Computed values

formula & symmetry & system & functional & remark & result \\
\hline
hexagonal Ni2In & P63/mmc & - & vdW-DF & - & N(E) within ~0.2 eV of EF 0.678 states/eV per atom \\
TiSi5N8 & I-4 & - & MACE-MPA-0 (machine-learned potential) & - & minimum optical phonon frequency ω_min at the Γ point (imaginary modes negative) 131.1 cm⁻¹ \\
triclinic Re2Se4Cl5 & P1 & - & rev-vdW-DF2 & - & total magnetic moment per atom 0.1 μ_B/atom \\
HfMoN2 & P-6m2 & - & PET-OMat-S (machine-learned potential) & - & bulk modulus B0 250 GPa \\
GaAlO3 & R3 & +0.75% biaxial strain in the (0001) plane & DFT-PBE & - & average volume per atom 10 A^3/atom \\
trigonal Pb2SbBr & P3m1 & +0.75% (0001) biaxial strain & GLLB-SC & doubtful & orientationally averaged effective hole mass (harmonic average) 1.008 m₀ \\
Cs2NaAlCl6 & Fm-3m & -1% biaxial strain in the (001) plane & PBE+D3(BJ) & - & E(ε) − E(0) 1.069 meV atom⁻¹; half-trace of the in-plane stress tensor (compression negative) -0.530 GPa \\
TiWN2 & R-3m & at 4.5 GPa & DFT-PBE & - & average volume per atom 10 A^3/atom \\
tetragonal iron gallium telluride FeGa2Te4 & P-42m & +2% (001) biaxial strain & SevenNet-0 (machine-learned potential) & not the ground state & average volume per atom 32 A^3/atom \\
GaAl3P2As2 & Pm & +2.4% uniaxial strain along [001], other dimensions held & DFT-PBEsol & - & orientationally averaged effective hole mass (harmonic average) 0.244 m₀; E(ε) − E(0) 5.364 meV atom⁻¹; uniaxial stress (+ tensile, − compressive) 3.339 GPa \\
Al5P3As2 & R3m & - & GFN1-xTB (tight binding) & - & average volume per atom 21 A^3/atom \\
orthorhombic Cu-Rh-Al compound CuRhAl & Pmmm & - & WC & - & N(E) within ~0.2 eV of EF 0.382 states/eV per atom; avg. Fermi velocity vF 7.095 10⁵ m/s \\